We ran r2SCAN+rVV10 on 151Eu Mössbauer spectroscopy of EuKSe₄Si (P2₁/m) and found that its europium isomer shift referenced to EuF₃ is -7.9 mm/s, its Eu Mössbauer quadrupole coupling constant e²qQ is 10.46 mm/s, its EFG Vzz (Eu) is 8.32 ×10²¹ V/m² and its ηQ(Eu) is 0.34.

When 151Eu Mössbauer spectroscopy of BClEuF₄ (Pmn2₁) is calculated with DFT-r2SCAN, the europium isomer shift referenced to EuF₃ is -15.8 mm/s, the Eu Mössbauer quadrupole coupling constant e²qQ is -5.67 mm/s, the EFG Vzz (Eu) is -4.51 ×10²¹ V/m² and the ηQ(Eu) is 0.19.

When 151Eu Mössbauer spectroscopy of Co₂EuP₂ (I4/mmm) is calculated with DFT-r2SCAN, the europium isomer shift referenced to EuF₃ is -8.8 mm/s, the Eu Mössbauer quadrupole coupling constant e²qQ is -4.52 mm/s, the EFG Vzz (Eu) is -3.59 ×10²¹ V/m² and the ηQ(Eu) is 0.00.

When the 151Eu Mössbauer spectrum of Eu3WO6Cl3 (P63/m) is calculated with DFT-r2SCAN, the europium isomer shift referenced to EuF₃ is -0.4 mm/s.

We ran DFT-r2SCAN on 151Eu Mössbauer spectroscopy of Ca₂EuO₆Ta (Pc) and found that its europium isomer shift referenced to EuF₃ is 1.3 mm/s.

We ran DFT-r2SCAN on 151Eu Mössbauer spectroscopy of PbFCl-type ClEuO (P4/nmm) and found that its europium isomer shift referenced to EuF₃ is 0.6 mm/s.

When 151Eu Mössbauer spectroscopy of EuPPd (P6₃/mmc) is calculated with DFT-r2SCAN, the europium isomer shift referenced to EuF₃ is -7.8 mm/s, the Eu Mössbauer quadrupole coupling constant e²qQ is -3.36 mm/s, the EFG Vzz (Eu) is -2.68 ×10²¹ V/m² and the ηQ(Eu) is 0.00.

When 151Eu Mössbauer spectroscopy of EuO₃Se (Pnma) is calculated with DFT-r2SCAN, the europium isomer shift referenced to EuF₃ is -13.5 mm/s, the Eu Mössbauer quadrupole coupling constant e²qQ is -11.61 mm/s, the EFG Vzz (Eu) is -9.24 ×10²¹ V/m² and the ηQ(Eu) is 0.26.

We ran DFT-r2SCAN on 151Eu Mössbauer spectroscopy of EuS₃Zr (Pnma) and found that its europium isomer shift referenced to EuF₃ is -10.6 mm/s, its Eu Mössbauer quadrupole coupling constant e²qQ is -9.69 mm/s, its EFG Vzz (Eu) is -7.71 ×10²¹ V/m² and its ηQ(Eu) is 0.39.

When the 151Eu Mössbauer spectrum of EuPdAt4O12 (C2) is calculated with DFT-r2SCAN, the europium isomer shift referenced to EuF₃ is -9.5 mm/s, the Eu Mössbauer quadrupole coupling constant e²qQ is -21.03 mm/s, the EFG Vzz (Eu) is -16.7 ×10²¹ V/m² and the ηQ(Eu) is 0.79.

We ran DFT-r2SCAN on 151Eu Mössbauer spectroscopy of EuH₃Ni (Pm3̄m) and found that its europium isomer shift referenced to EuF₃ is -9.4 mm/s and its Eu Mössbauer quadrupole coupling constant e²qQ is 0.00 mm/s.

We ran r2SCAN+rVV10 on 151Eu Mössbauer spectroscopy of Bi₂EuMg₂ (P3̄m1) and found that its europium isomer shift referenced to EuF₃ is -12.4 mm/s, its Eu Mössbauer quadrupole coupling constant e²qQ is -0.68 mm/s, its EFG Vzz (Eu) is -0.54 ×10²¹ V/m² and its ηQ(Eu) is 0.00.

We ran r2SCAN+rVV10 on the 151Eu Mössbauer spectrum of K2LiEuCl6 (Fm-3m) and found that its europium isomer shift referenced to EuF₃ is 0.9 mm/s.

When 151Eu Mössbauer spectroscopy of Al₈EuMn₄ (I4/mmm) is calculated with DFT-r2SCAN, the europium isomer shift referenced to EuF₃ is -5.6 mm/s, the Eu Mössbauer quadrupole coupling constant e²qQ is 8.12 mm/s, the EFG Vzz (Eu) is 6.46 ×10²¹ V/m² and the ηQ(Eu) is 0.00.

When 151Eu Mössbauer spectroscopy of EuGe₄Ni₉ (I4/mcm) is calculated with DFT-r2SCAN, the europium isomer shift referenced to EuF₃ is -8.4 mm/s, the Eu Mössbauer quadrupole coupling constant e²qQ is 1.38 mm/s, the EFG Vzz (Eu) is 1.10 ×10²¹ V/m² and the ηQ(Eu) is 0.00.

We ran DFT-r2SCAN on 151Eu Mössbauer spectroscopy of B₆Ba₂EuO₁₂ (R3̄) and found that its europium isomer shift referenced to EuF₃ is -13.6 mm/s, its Eu Mössbauer quadrupole coupling constant e²qQ is -22.40 mm/s, its EFG Vzz (Eu) is -17.8 ×10²¹ V/m² and its ηQ(Eu) is 0.00.

When 151Eu Mössbauer spectroscopy of BEuNaO₃ (C2/m) is calculated with DFT-r2SCAN, the europium isomer shift referenced to EuF₃ is -14.1 mm/s, the Eu Mössbauer quadrupole coupling constant e²qQ is 8.77 mm/s, the EFG Vzz (Eu) is 6.98 ×10²¹ V/m² and the ηQ(Eu) is 0.73.

We ran DFT-r2SCAN on 151Eu Mössbauer spectroscopy of C₂EuN₂O₂ (R3c) and found that its europium isomer shift referenced to EuF₃ is -13.0 mm/s, its Eu Mössbauer quadrupole coupling constant e²qQ is -21.04 mm/s, its EFG Vzz (Eu) is -16.7 ×10²¹ V/m² and its ηQ(Eu) is 0.51.

When 151Eu Mössbauer spectroscopy of Ag₂EuSe₄Sn (I222) is calculated with r2SCAN+rVV10, the europium isomer shift referenced to EuF₃ is -13.9 mm/s, the Eu Mössbauer quadrupole coupling constant e²qQ is -5.02 mm/s, the EFG Vzz (Eu) is -3.99 ×10²¹ V/m² and the ηQ(Eu) is 0.10.

When 151Eu Mössbauer spectroscopy of EuLiLuSe₃ (C2/m) is calculated with DFT-r2SCAN, the europium isomer shift referenced to EuF₃ is -12.3 mm/s, the Eu Mössbauer quadrupole coupling constant e²qQ is 7.37 mm/s, the EFG Vzz (Eu) is 5.86 ×10²¹ V/m² and the ηQ(Eu) is 0.11.

When the 151Eu Mössbauer spectrum of Eu2TeF2 (I4/mmm) is calculated with DFT-r2SCAN, the europium isomer shift referenced to EuF₃ is -13.6 mm/s, the Eu Mössbauer quadrupole coupling constant e²qQ is 6.28 mm/s, the EFG Vzz (Eu) is 5.00 ×10²¹ V/m² and the ηQ(Eu) is 0.00.

When 151Eu Mössbauer spectroscopy of CsEuFeO₃ (Cmcm) is calculated with DFT-r2SCAN, the europium isomer shift referenced to EuF₃ is -6.4 mm/s.

We ran r2SCAN+rVV10 on the 151Eu Mössbauer spectrum of PbEuBr4 (R-3m) and found that its europium isomer shift referenced to EuF₃ is -13.4 mm/s, its Eu Mössbauer quadrupole coupling constant e²qQ is 6.03 mm/s, its EFG Vzz (Eu) is 4.80 ×10²¹ V/m² and its ηQ(Eu) is 0.00.

We ran r2SCAN+rVV10 on 151Eu Mössbauer spectroscopy of BrEuHS (P6₃mc) and found that its europium isomer shift referenced to EuF₃ is -12.9 mm/s, its Eu Mössbauer quadrupole coupling constant e²qQ is 12.59 mm/s, its EFG Vzz (Eu) is 10.0 ×10²¹ V/m² and its ηQ(Eu) is 0.00.